Calculated properties

[PBE0-D3(BJ)] the gas-phase reaction TaF4(NEtMe) → TaF4(NHMe) + C2H4: transition-state imaginary wavenumber (magnitude) = 1388 1/cm, d_TS(C-H), breaking bond = 1.257 Å, d_TS(N-C), breaking bond = 2.346 Å, TS N-H bond distance (bond being made) = 1.618 Å
[PBE0-D3(BJ)] gas-phase reaction Se(OMe)2 + NH3 → Se(NH2)(OMe) + MeOH: transition-state imaginary wavenumber (magnitude) = 234 1/cm, d_TS(N-H), breaking bond = 1.514 Å, d_TS(Se-O), breaking bond = 2.154 Å, TS O-H bond distance (bond being made) = 1.038 Å, TS Se-N bond distance (bond being made) = 2.053 Å
[PBE0-D3(BJ)] gas-phase reaction Ta(NEtMe)5 → TaH(NEtMe)4 + MeN=CHMe: transition-state imaginary wavenumber (magnitude) = 176 1/cm, d_TS(C-H), breaking bond = 1.951 Å, d_TS(Ta-N), breaking bond = 2.570 Å, TS Ta-H bond distance (bond being made) = 1.821 Å
[PBE0-D3(BJ)] gas-phase reaction GaMe2(NMe2) → GaHMe2 + MeN=CH2: transition-state imaginary wavenumber (magnitude) = 590 1/cm, d_TS(C-H), breaking bond = 1.719 Å, d_TS(Ga-N), breaking bond = 2.101 Å, TS Ga-H bond distance (bond being made) = 1.707 Å
[PBE0-D3(BJ)] gas-phase reaction InH2(OiPr) → InH + iPrOH: transition-state imaginary wavenumber (magnitude) = 1322 1/cm, d_TS(In-H), breaking bond = 1.775 Å, d_TS(In-O), breaking bond = 2.175 Å, TS O-H bond distance (bond being made) = 1.498 Å
[PBE0-D3(BJ)] gas-phase reaction SiH(NMe2)3 + H2O → Si(NMe2)3(OH) + H2: transition-state imaginary wavenumber (magnitude) = 948 1/cm, d_TS(O-H), breaking bond = 1.102 Å, d_TS(Si-H), breaking bond = 1.774 Å, transition-state H-H bond length (bond being formed) = 1.151 Å, TS Si-O bond distance (bond being made) = 1.926 Å
[PBE0-D3(BJ)] gas-phase reaction Al(N(CH3)2)I2 → AlHI2 + CH3NCH2: ν_imag of the transition state (magnitude) = 570 1/cm, d_TS(C-H), breaking bond = 1.784 Å, d_TS(Al-N), breaking bond = 1.937 Å, Al···H distance in the TS geometry (bond making) = 1.687 Å
[PBE0-D3(BJ)] the gas-phase reaction AsH2(tBu) + HF → AsH2F + isobutane: transition-state imaginary wavenumber (magnitude) = 1209 1/cm, d_TS(F-H), breaking bond = 1.322 Å, d_TS(As-C), breaking bond = 2.465 Å, TS C-H bond distance (bond being made) = 1.314 Å, TS As-F bond distance (bond being made) = 2.189 Å
[PBE0-D3(BJ)] gas-phase reaction Ta(OEt)5 → Ta(OH)(OEt)4 + C2H4: transition-state imaginary wavenumber (magnitude) = 1605 1/cm, d_TS(C-H), breaking bond = 1.289 Å, d_TS(O-C), breaking bond = 2.067 Å, TS O-H bond distance (bond being made) = 1.412 Å
[PBE0-D3(BJ)] gas-phase reaction BiH3 + H2O → BiH2(OH) + H2: transition-state imaginary wavenumber (magnitude) = 1354 1/cm, d_TS(O-H), breaking bond = 1.178 Å, d_TS(Bi-H), breaking bond = 2.258 Å, transition-state H-H bond length (bond being formed) = 1.063 Å, TS Bi-O bond distance (bond being made) = 2.278 Å
[PBE0-D3(BJ)] gas-phase reaction Co(EtCp)2 + NH3 → Co(EtCp)(NH2) + EtCpH (remark: a ground state's spin is unsure): transition-state imaginary wavenumber (magnitude) = 705 1/cm, d_TS(N-H), breaking bond = 1.534 Å, d_TS(Co-C), breaking bond = 3.058 Å, TS C-H bond distance (bond being made) = 1.227 Å, TS Co-N bond distance (bond being made) = 1.898 Å
[PBE0-D3(BJ)] gas-phase reaction BiH2(OMe) → BiH3 + HCHO: transition-state imaginary wavenumber (magnitude) = 878 1/cm, d_TS(C-H), breaking bond = 1.315 Å, d_TS(Bi-O), breaking bond = 2.430 Å, TS Bi-H bond distance (bond being made) = 1.999 Å
[PBE0-D3(BJ)] gas-phase reaction SiH3(NHiPr) → SiH3(NH2) + propene: transition-state imaginary wavenumber (magnitude) = 1121 1/cm, d_TS(C-H), breaking bond = 1.728 Å, d_TS(N-C), breaking bond = 1.648 Å, TS N-H bond distance (bond being made) = 1.131 Å
[PBE0-D3(BJ)] gas-phase reaction P(OiPr)3 + NH3 → P(NH2)(OiPr)2 + iPrOH: transition-state imaginary wavenumber (magnitude) = 130 1/cm, d_TS(N-H), breaking bond = 1.622 Å, d_TS(P-O), breaking bond = 1.972 Å, TS O-H bond distance (bond being made) = 1.012 Å, TS P-N bond distance (bond being made) = 1.894 Å
[PBE0-D3(BJ)] gas-phase reaction B(NHMe)3 → BH(NHMe)2 + HN=CH2: transition-state imaginary wavenumber (magnitude) = 403 1/cm, d_TS(C-H), breaking bond = 1.882 Å, d_TS(B-N), breaking bond = 1.760 Å, TS B-H bond distance (bond being made) = 1.267 Å
[PBE0-D3(BJ)] gas-phase reaction Rh(Me-amd)(cod) + NH3 → Rh(NH2)(cod) + HMe-amd, Me-amd: N,N'-dimethylacetamidinato, cod: 1,5-cyclooctadiene: transition-state imaginary wavenumber (magnitude) = 1022 1/cm, d_TS(N-H), breaking bond = 1.295 Å, d_TS(Rh-N), breaking bond = 3.190 Å, TS N-H bond distance (bond being made) = 1.258 Å, TS Rh-N bond distance (bond being made) = 2.072 Å
[PBE0-D3(BJ)] gas-phase reaction Rh(acac)3 + H2O → Rh(OH)(acac)2 + Hacac, acac: acetylacetonato: transition-state imaginary wavenumber (magnitude) = 548 1/cm, d_TS(O-H), breaking bond = 1.452 Å, d_TS(Rh-O), breaking bond = 2.098 Å, TS O-H bond distance (bond being made) = 1.091 Å, TS Rh-O bond distance (bond being made) = 1.982 Å
[PBE0-D3(BJ)] gas-phase reaction Nb(NtBu)(OiPr)3 → Nb(NtBu)H(OiPr)2 + Me2CO: transition-state imaginary wavenumber (magnitude) = 87 1/cm, d_TS(C-H), breaking bond = 2.247 Å, d_TS(Nb-O), breaking bond = 2.356 Å, TS Nb-H bond distance (bond being made) = 1.844 Å
[PBE0-D3(BJ)] gas-phase reaction SnI4 + H2S → SnI3(SH) + HI: transition-state imaginary wavenumber (magnitude) = 340 1/cm, d_TS(S-H), breaking bond = 1.580 Å, d_TS(Sn-I), breaking bond = 3.249 Å, TS I-H bond distance (bond being made) = 1.954 Å, TS Sn-S bond distance (bond being made) = 2.546 Å
[PBE0-D3(BJ)] gas-phase reaction Sb(OtBu)3 → Sb(OH)(OtBu)2 + Me2C=CH2: transition-state imaginary wavenumber (magnitude) = 1420 1/cm, d_TS(C-H), breaking bond = 1.264 Å, d_TS(O-C), breaking bond = 2.180 Å, TS O-H bond distance (bond being made) = 1.388 Å
[PBE0-D3(BJ)] the gas-phase reaction Ti(C5Me5)(OiPr)3 → Ti(C5Me5)H(OiPr)2 + Me2CO: transition-state imaginary wavenumber (magnitude) = 248 1/cm, d_TS(C-H), breaking bond = 1.855 Å, d_TS(Ti-O), breaking bond = 2.614 Å, TS Ti-H bond distance (bond being made) = 1.763 Å
[PBE0-D3(BJ)] the gas-phase reaction Ge(NEtMe)4 → GeH(NEtMe)3 + MeN=CHMe: transition-state imaginary wavenumber (magnitude) = 845 1/cm, d_TS(C-H), breaking bond = 1.478 Å, d_TS(Ge-N), breaking bond = 2.256 Å, TS Ge-H bond distance (bond being made) = 1.781 Å
[PBE0-D3(BJ)] gas-phase reaction BiH2(OH) → BiH + H2O: transition-state imaginary wavenumber (magnitude) = 1446 1/cm, d_TS(Bi-H), breaking bond = 1.862 Å, d_TS(Bi-O), breaking bond = 2.285 Å, TS O-H bond distance (bond being made) = 1.428 Å
[PBE0-D3(BJ)] gas-phase reaction Cd(OtBu)2 → Cd(OH)(OtBu) + Me2C=CH2: transition-state imaginary wavenumber (magnitude) = 1498 1/cm, d_TS(C-H), breaking bond = 1.510 Å, d_TS(O-C), breaking bond = 1.734 Å, TS O-H bond distance (bond being made) = 1.143 Å
[PBE0-D3(BJ)] gas-phase reaction Ge(OMe)2 → GeH(OMe) + HCHO: transition-state imaginary wavenumber (magnitude) = 166 1/cm, d_TS(C-H), breaking bond = 2.439 Å, d_TS(Ge-O), breaking bond = 2.301 Å, TS Ge-H bond distance (bond being made) = 1.615 Å
[PBE0-D3(BJ)] gas-phase reaction RuCpEt(CO)2 + HF → RuEtF(CO)2 + CpH: transition-state imaginary wavenumber (magnitude) = 826 1/cm, d_TS(F-H), breaking bond = 1.212 Å, d_TS(Ru-C), breaking bond = 3.174 Å, TS C-H bond distance (bond being made) = 1.328 Å, TS Ru-F bond distance (bond being made) = 2.090 Å
[PBE0-D3(BJ)] the gas-phase reaction SiCl3(NHtBu) → SiCl3(NH2) + Me2C=CH2: transition-state imaginary wavenumber (magnitude) = 1240 1/cm, d_TS(C-H), breaking bond = 1.219 Å, d_TS(N-C), breaking bond = 2.398 Å, TS N-H bond distance (bond being made) = 1.598 Å
[PBE0-D3(BJ)] gas-phase reaction Ge(OiPr)4 → Ge(OH)(OiPr)3 + propene: transition-state imaginary wavenumber (magnitude) = 1604 1/cm, d_TS(C-H), breaking bond = 1.284 Å, d_TS(O-C), breaking bond = 2.099 Å, TS O-H bond distance (bond being made) = 1.390 Å
[PBE0-D3(BJ)] gas-phase reaction ZnCl(NEt2) → ZnHCl + EtN=CHMe: transition-state imaginary wavenumber (magnitude) = 752 1/cm, d_TS(C-H), breaking bond = 1.610 Å, d_TS(Zn-N), breaking bond = 1.998 Å, TS Zn-H bond distance (bond being made) = 1.692 Å
[PBE0-D3(BJ)] gas-phase reaction PH2Me → PH + CH4: transition-state imaginary wavenumber (magnitude) = 607 1/cm, d_TS(P-H), breaking bond = 1.716 Å, d_TS(P-C), breaking bond = 2.473 Å, TS C-H bond distance (bond being made) = 1.174 Å
[ωB97M-V] the gas-phase reaction BMe2(nPr) → BHMe2 + propene: transition-state imaginary wavenumber (magnitude) = 311 1/cm, d_TS(C-H), breaking bond = 1.819 Å, d_TS(B-C), breaking bond = 1.818 Å, TS B-H bond distance (bond being made) = 1.235 Å
[PBE0-D3(BJ)] the gas-phase reaction Ti(C5Me5)(OMe)3 + H2 → Ti(C5Me5)H(OMe)2 + MeOH: transition-state imaginary wavenumber (magnitude) = 984 1/cm, length of the cleaving H-H bond at the saddle point = 1.032 Å, d_TS(Ti-O), breaking bond = 2.101 Å, TS O-H bond distance (bond being made) = 1.198 Å, TS Ti-H bond distance (bond being made) = 1.944 Å